Calculated properties

| formula | space group | system | method | result |
|---|---|---|---|---|
| rhombohedral Ba2LaTaO6 | R-3, rhombohedral | ε_biax = -1.5% in the (11-20) plane, all other strains zero | HSE06 | mean distance to the nearest neighbour 2.157 Å |
| orthorhombic NiPd2CuSn2 | Immm, orthorhombic | at the lattice parameters of NiAu2CuSn2 | PBEsol | mean distance to the nearest neighbour 2.658 Å; mean distance from the Pd site to its 9 nearest neighbours 2.752 Å |
| ZrCrPt6 | P4/mmm | on the lattice of VCrPt6 | PBEsol | mean distance to the nearest neighbour 2.708 Å; mean distance from the Zr site to its 12 nearest neighbours 2.756 Å |
| TiSnPtSe6 | Cm | on the lattice of TiSnPtS6 | r2SCAN+rVV10 | mean distance to the nearest neighbour 2.508 Å; mean distance from the Se site to its 3 nearest neighbours 2.560 Å |
| tetragonal Nb4Ru3PtSi8 | I-42m, tetragonal | at the lattice parameters of Nb4Ni3PtSi8 | r2SCAN | mean distance to the nearest neighbour 2.509 Å; mean distance from the Ru site to its 8 nearest neighbours 2.479 Å |
| tetragonal FeNi9Cu2 | P4/mmm, tetragonal | uniaxially strained by +2.4% along [001], zero transverse strain | r2SCAN | mean distance to the nearest neighbour 2.483 Å; shortest distance from Fe to its first shell of neighbours 2.483 Å; longest distance from Fe to its first shell of neighbours 2.497 Å |
| rhombohedral Gd2C | R-3m, rhombohedral | uniaxially strained by -3% along [0001], zero transverse strain | PBEsol | mean distance to the nearest neighbour 2.462 Å; shortest distance from C to its first shell of neighbours 2.462 Å; longest distance from C to its first shell of neighbours 2.462 Å |
| orthorhombic HfTa4 | Fmmm, orthorhombic | at the lattice parameters of TiTa4 | r2SCAN | mean distance to the nearest neighbour 2.813 Å; mean distance from the Hf site to its 8 nearest neighbours 2.893 Å |
| hexagonal Ta4GaGeC2 | P-6m2, hexagonal | at the lattice parameters of V4GaGeC2 | r2SCAN | mean distance to the nearest neighbour 2.205 Å; mean distance from the Ta site to its 3 nearest neighbours 2.088 Å |
| tetragonal CuCo3Al2 | P4/mmm, tetragonal | at the lattice parameters of TiCo3Al2 | PBEsol | mean distance to the nearest neighbour 2.475 Å; mean distance from the Cu site to its 8 nearest neighbours 2.466 Å |
| orthorhombic In2Au4BiSb | Amm2, orthorhombic | uniaxially strained by +1.6% along [010], zero transverse strain | r2SCAN | mean distance to the nearest neighbour 2.836 Å; shortest distance from In to its first shell of neighbours 2.845 Å; longest distance from In to its first shell of neighbours 3.246 Å |
| orthorhombic Zr3Ni4Ge4 | Immm, orthorhombic | ε_biax = +2.4% in the (001) plane, all other strains zero | r2SCAN | mean distance to the nearest neighbour 2.522 Å; shortest distance from Ge to its first shell of neighbours 2.407 Å; longest distance from Ge to its first shell of neighbours 2.922 Å |
| tetragonal ordered Mn3Al0.5Ga0.5 | P-4m2, tetragonal | at the lattice parameters of V6AlGa | r2SCAN | mean distance to the nearest neighbour 2.456 Å; mean distance from the Mn site to its first shell of neighbours 2.771 Å |
| orthorhombic PbMgSn2S4 | Cmmm, orthorhombic | at the lattice parameters of PbMgSn2Se4 | r2SCAN | mean distance to the nearest neighbour 2.895 Å; mean distance from the S site to its 6 nearest neighbours 2.970 Å |
| monoclinic VCdBr4 | C2/m, monoclinic | 120° magnetic spiral | rVV10 | mean distance to the nearest neighbour 2.689 Å |
| tetragonal Rb2TlScCl6 | P4/mmm, tetragonal | at the lattice parameters of Cs2TlScCl6 | r2SCAN | mean distance to the nearest neighbour 2.801 Å; mean distance from the Rb site to its 12 nearest neighbours 3.954 Å |
| trigonal Li2CdSTe | P3m1, trigonal | ε_biax = +4.5% in the (0001) plane, all other strains zero | HSE06 | mean distance to the nearest neighbour 2.680 Å; shortest distance from Cd to its first shell of neighbours 2.544 Å; longest distance from Cd to its first shell of neighbours 2.838 Å |
| trigonal Al2BN2As | P3m1, trigonal | at the lattice parameters of Al2BN2P | r2SCAN | mean distance to the nearest neighbour 1.833 Å; mean distance from the As site to its first shell of neighbours 1.982 Å |
| tetragonal CrNi | P4/mmm, tetragonal | at the lattice parameters of CrPt | PBEsol | mean distance to the nearest neighbour 2.653 Å; mean distance from the Ni site to its 12 nearest neighbours 2.667 Å |
| high-pressure clinoenstatite (MgSiO3) | C2/c | +3.6% shear strain between [001] and [010] | HSE06 | mean distance to the nearest neighbour 1.695 Å; shortest distance from O to its first shell of neighbours 1.585 Å; longest distance from O to its first shell of neighbours 1.685 Å |
| BaPtGe2 | R-3m | on the lattice of BaNiGe2 | r2SCAN | mean distance to the nearest neighbour 2.685 Å; mean distance from the Pt site to its 6 nearest neighbours 2.506 Å |
| Ba2TaNbO7 | Amm2 | on the lattice of Sr2TaNbO7 | r2SCAN | mean distance to the nearest neighbour 2.045 Å; mean distance from the Ba site to its first shell of neighbours 2.748 Å |
| rhombohedral CoIn2SiO6 | R3, rhombohedral | at the lattice parameters of CoIn2GeO6 | r2SCAN | mean distance to the nearest neighbour 1.916 Å; mean distance from the Si site to its 6 nearest neighbours 1.841 Å |
| VPtSe2Te2 | - | two-dimensional crystal, at the lattice parameters of TaPtSe2Te2 | PBEsol | mean distance to the nearest neighbour 2.521 Å; height between the outermost atoms 3.508 Å; mean distance from the V site to its 8 nearest neighbours 2.714 Å |
| 413 MAX phase Ti4AlN3 | - | [1-100]–[11-20] shear strain: +3.6% | r2SCAN | mean distance to the nearest neighbour 2.164 Å; shortest distance from Al to its first shell of neighbours 2.822 Å; longest distance from Al to its first shell of neighbours 3.028 Å |
| Cd4Cu2S5O | C2/m | on the lattice of Ca4Cu2S5O | PBEsol | mean distance to the nearest neighbour 2.308 Å; mean distance from the Cd site to its 7 nearest neighbours 2.813 Å |
| tetragonal RbMgAs | P4/nmm, tetragonal | at the lattice parameters of RbMgSb | HSE06 | mean distance to the nearest neighbour 3.109 Å; mean distance from the As site to its 4 nearest neighbours 2.798 Å |
| Zn5HgS6 | P1 | on the lattice of Zn5HgSe6 | r2SCAN | mean distance to the nearest neighbour 2.359 Å; mean distance from the S site to its first shell of neighbours 2.409 Å |
| rhombohedral Rh3Ag2 | R-3m, rhombohedral | at the lattice parameters of Rh3Pd2 | r2SCAN | mean distance to the nearest neighbour 2.660 Å; mean distance from the Ag site to its 12 nearest neighbours 2.758 Å |
| defect chalcopyrite CdAl2Se4 | - | ε_biax = +1.6% in the (001) plane, all other strains zero | r2SCAN | mean distance to the nearest neighbour 2.446 Å; shortest distance from Al to its first shell of neighbours 2.405 Å; longest distance from Al to its first shell of neighbours 2.411 Å |
| cubic Cu2MnSn | Fm-3m, cubic | uudd state | PBEsol | mean distance to the nearest neighbour 2.653 Å |
| ScRh4Al3 | Pmmm | on the lattice of ScRh4Ga3 | r2SCAN | mean distance to the nearest neighbour 2.604 Å; mean distance from the Al site to its 14 nearest neighbours 2.810 Å |